We ran r2SCAN on a single H substituting for one O in amorphous In–Mg oxide of composition In:Mg = 5:1 (two H–In bonds (1.87 Å, 1.93 Å), first O neighbour of H at 2.72 Å, defect in the +1 charge state) (remark: a learned potential made the glass; this method's wavenumbers just missed their lab check) and found that its highest harmonic vibrational frequency of H is 1581 1/cm and its Bader charge of the hydrogen atom is -0.47 e.

We ran r2SCAN on H at an interstitial site in amorphous In-Ga-Mg oxide (In:Ga:Mg = 1:1:1 at. ratio) (total charge -1, r(H–In) = 1.85 Å, r(H–Mg) = 2.02 Å, r(H···O) = 2.56 Å to the nearest O) (remark: a learned potential made the glass; this method's wavenumbers just missed their lab check) and found that its highest harmonic vibrational frequency of H is 1455 1/cm and its Bader charge of the hydrogen atom is -0.54 e.

When a single H substituting for one O in amorphous In–Hf oxide of composition In:Hf = 5:1 (two H–In bonds (1.91 Å, 1.99 Å), first O neighbour of H at 2.58 Å, defect in the +1 charge state) is calculated with r2SCAN (remark: a learned potential made the glass; this method's wavenumbers just missed their lab check), the highest harmonic vibrational frequency of H is 1399 1/cm and the Bader charge of the hydrogen atom is -0.50 e.

When a single H substituting for one O in amorphous In–W oxide of composition In:W = 14:1 (two H–In bonds (1.79 Å, 2.08 Å), first O neighbour of H at 2.34 Å, defect in the -1 charge state) is calculated with r2SCAN (remark: a learned potential made the glass; this method's wavenumbers just missed their lab check), the highest harmonic vibrational frequency of H is 1515 1/cm and the Bader charge of the hydrogen atom is -0.42 e.

We ran r2SCAN on a single H substituting for one O in amorphous Ga–Sn oxide of composition Ga:Sn = 1:1 (total charge -1, r(H–Sn) = 1.70 Å, r(H–Ga) = 2.13 Å, r(H···O) = 2.71 Å to the nearest O) (remark: a learned potential made the glass; this method's wavenumbers just missed their lab check) and found that its highest harmonic vibrational frequency of H is 1916 1/cm and its Bader charge of the hydrogen atom is -0.35 e.

We ran r2SCAN on H at an interstitial site in amorphous In-Sn-Zn oxide (In:Sn:Zn = 1:1:1 at. ratio) (total charge -1, r(H–Zn) = 1.64 Å, r(H–In) = 1.85 Å, r(H···O) = 2.83 Å to the nearest O) (remark: a learned potential made the glass; this method's wavenumbers just missed their lab check) and found that its highest harmonic vibrational frequency of H is 1687 1/cm and its Bader charge of the hydrogen atom is -0.42 e.

When one H captured at an O vacancy in the amorphous phase of In₂O₃ (cells of 150 atoms) (two H–In bonds (1.95 Å, 1.99 Å), first O neighbour of H at 2.46 Å, defect in the +1 charge state) is calculated with r2SCAN (remark: a learned potential made the glass; this method's wavenumbers just missed their lab check), the highest harmonic vibrational frequency of H is 1305 1/cm and the Bader charge of the hydrogen atom is -0.49 e.

When H_O (one H on an O site) in amorphous Ga-Sn-Zn oxide with Ga:Sn:Zn = 1:2:4 (total charge +1, r(H–Sn) = 1.81 Å, r(H–Zn) = 1.86 Å, r(H···O) = 2.57 Å to the nearest O) is calculated with r2SCAN (remark: a learned potential made the glass; this method's wavenumbers just missed their lab check), the highest harmonic vibrational frequency of H is 1555 1/cm and the Bader charge of the hydrogen atom is -0.45 e.

We ran r2SCAN on hydrogen interstitial defect in a-Sn-Zn-O, Sn/Zn = 1/1 (two H–Zn bonds (1.63 Å, 1.78 Å), first O neighbour of H at 2.58 Å, defect in the -1 charge state) (remark: a learned potential made the glass; this method's wavenumbers just missed their lab check) and found that its highest harmonic vibrational frequency of H is 1537 1/cm and its Bader charge of the hydrogen atom is -0.40 e.

When an O vacancy holding one H in amorphous In-Sn oxide (In:Sn = 5:1) (charge -1, with H bonded to In at 1.87 Å, In at 1.93 Å, and 2.40 Å from the nearest O) is calculated with r2SCAN (remark: a learned potential made the glass; this method's wavenumbers just missed their lab check), the highest harmonic vibrational frequency of H is 1298 1/cm and the Bader charge of the hydrogen atom is -0.46 e.